Calculated properties

Crystal  Space group  Case  Theory  Remark  Result
α-GdB3O6  -  -  DFT-r2SCAN  without LO-TO splitting  highest optical phonon frequency at Γ 1440 cm^-1
La4Sn3GeO14  R-3m  temperature: 300  Boltzmann equation in PET-MAD, on a structure that the potential relaxed and DFT didn't  -  average κ_L at 300 K (MLIP, BTE) 4.47 W/mK; MLIP-BTE lattice thermal conductivity κ_L in the best-conducting direction at 300 K 5.49 W/mK; min. principal κ_L (300 K, BTE, MLIP) 3.96 W/mK; max-to-min anisotropy ratio of the phonon thermal conductivity at 300 K from BTE calculations with a machine-learned force field 1.39; mean phonon thermal conductivity κ_ph at 300 K for isotopically pure material (Boltzmann transport, machine-learned force field) 4.48 W/mK; mean relative phonon linewidth at 300 K (BTE, machine-learning potential) 2.60 %
Be12GeB6  P1  -  DFT-r2SCAN  -  formation energy per atom 0.0 eV per atom
Os2TiAl  Fm-3m  (311) surface  DFT-r2SCAN  -  surface energy γ 3.0 J/m2
HfZr2Ta2O11  C2  temperature: 300  DFT-r2SCAN  -  largest eigenvalue of κ_lat (r2SCAN, phonon BTE, T = 300 K) 10.18 W/mK; average LTC at 300 K excluding isotope scattering, from r2SCAN Boltzmann transport calculations 7.41 W/mK; proportion of heat-carrying phonon scattering due to four-phonon interactions in an r2SCAN BTE calculation at 300 K 11.1 %; Λ_50 at 300 K (phonon BTE, r2SCAN) 18.6 nm; lattice thermal conductivity along the a axis at 300 K from the Boltzmann transport equation with r2SCAN 9.80 W/mK; κ_ph(300 K) parallel to b from the Peierls–Boltzmann equation at the r²SCAN level 10.18 W/mK
Al8Si  I4/mmm  -  DFT-r2SCAN  -  density ρ 2.88 g/cc; E_compound − E_competing phases 64 meV per atom; crystal binding energy relative to isolated atoms 3.65 eV per atom; DOS(E_F) 0.38 per eV per atom
WSb2O6  P-1  -  DFT-r2SCAN  -  formation energy per atom -1.8 eV per atom
ordered Cu2Cd0.5Zn0.5O4  P2/c  -  DFT-r2SCAN  -  incompressibility 149 GPa
ordered AuIn0.5Al0.5Te2  I222  -  DFT-r2SCAN  -  net magnetic moment μ 0.0 μB/atom
Al3Be2BS8  C2  -  DFT-HSE06  -  theoretical electronic band gap 3.5 eV
NiCs3O3  Pbca  -  r²SCAN+U  the magnetic order is undecided  net magnetic moment μ 0.0 μB/atom
Ti3AlN4  Pm-3m  -  DFT-r2SCAN  -  relative spread of the superconducting gap over the Fermi surface (r2SCAN, with any SOC correction) 96 %; clean-limit London penetration depth 39 nm; clean-limit coherence length (r2SCAN, with any SOC correction) 52 nm; λ × mean-squared phonon energy from r2SCAN (SOC correction included, if any) 1119 meV²; logarithmic average phonon frequency ω_log in r2SCAN, including any spin-orbit correction 30.6 meV
Pt2MnSc  P4/mmm  (1 1 1) face  DFT-r2SCAN  -  workfunction 4.2 eV
Ti2Sr3O6  Imm2  -  DFT-r2SCAN  the magnetic order is undecided  net magnetic moment μ 0.0 μB/atom
InSiSe3  P-31m  -  r²SCAN+rVV10 with the gap of HSE06, with independent particles  -  largest principal static electronic refractive index n(0) 2.89; Wemple–DiDomenico oscillator energy 4.7 eV
BeHgTe2  I-42d  -  r²SCAN+rVV10  -  theoretical minimum direct band gap 1.47 eV
Ta2YbO6  Pnma  -  DFT-r2SCAN  -  formation energy per atom -3.3 eV per atom
Pd3Ni2O8  R-3m  temperature: 300  r²SCAN+U  -  four-phonon contribution to the total scattering rate of heat-carrying phonons at 300 K (BTE, r2SCAN+U) 5.3 %; thermal-conductivity-weighted median phonon mean free path Λ_50 at 300 K (Boltzmann transport, r2SCAN with Hubbard U) 46.2 nm; Δκ_lat/κ_lat on full isotopic enrichment of every element (r2SCAN+U, 300 K) 2.3 %
HfMgLa2O6  P21/c  -  DFT-r2SCAN  -  theoretical electronic band gap 5.0 eV
Mo2WO6  P321  -  Boltzmann equation in r²SCAN+U  -  wave-like tunneling fraction of the lattice thermal conductivity at 300 K from the Boltzmann transport equation with r2SCAN+U 1.91 %; mean relative phonon linewidth at 300 K (BTE, r2SCAN+U) 0.81 %
ZrTe2Se  P21/m  -  r²SCAN+D4  -  solar absorptance of a flat surface 58 %; −ε_1/ε_2 at 633 nm 0.00; reflectivity at 633 nm 45 %; reflectance difference between polarizations at 633 nm 33 points
ordered Ga0.5Al0.5Ge0.5Si0.5As  Pmn21  -  an optimally tuned hybrid with spin-orbit coupling  -  theoretical electronic band gap 1.6 eV
SrCN2  Pnma  -  r²SCAN+rVV10  -  density ρ 3.16 g/cc; E_compound − E_competing phases -393 meV per atom; crystal binding energy relative to isolated atoms 5.82 eV per atom
VAuCu2Se4  P-42m  temperature: 300  DFT-r2SCAN  -  lattice thermal conductivity κ_L in the c direction at 300 K from the phonon BTE with the r2SCAN functional 2.17 W/mK
ThLa3Si8  P6/mmm  -  DFT-r2SCAN  -  phonon-limited resistivity at 300 K along the most conductive direction (r2SCAN) 27.13 μΩ·cm; ratio of the largest to the smallest principal resistivity calculated with r2SCAN 2.49; electrical resistivity due to phonon scattering at 77 K, calculated with Ziman's formula and the r2SCAN functional 4.80 μΩ·cm; temperature coefficient of resistivity (TCR) due to electron-phonon scattering at 300 K, calculated with r2SCAN 0.380 % per K; τ_Drude (300 K, r2SCAN) 5.2 fs; plasma energy ħω_p (r2SCAN) 5.29 eV
Ta2PrSi2C  P4/mmm  -  DFT-r2SCAN  -  density ρ 9.11 g/cc; DOS(E_F) 0.498 per eV per atom
spinel Rh2MgO4  -  -  r²SCAN, quasi-harmonic to first order  -  α_V/3 at 300 K (r2SCAN) 4.5 ppm/K; r2SCAN average linear TEC in the range 300–1000 K 6.1 ppm/K; r2SCAN Grüneisen parameter γ at 300 K 0.92; isochoric temperature derivative of pressure at 300 K from r2SCAN 2.50 MPa/K
Ni3Hf3Sb4  I-43d  -  DFT-HSE06  -  theoretical minimum direct band gap 0.99 eV
Cu2SrSi  R-3m  (11-26) face  DFT-r2SCAN  -  workfunction 3.2 eV
CaAl3  R-3m  (10-11) surface  DFT-r2SCAN  -  surface energy γ 0.9 J/m2
B2PN  I-42d  temperature: 300, grain: 20  DFT-r2SCAN  -  lattice thermal conductivity κ_L in the c direction at 300 K from the phonon BTE with the r2SCAN functional 165.48 W/mK
Bi2O6S  C2/c  -  DFT-r2SCAN  -  net magnetic moment μ 0.0 μB/atom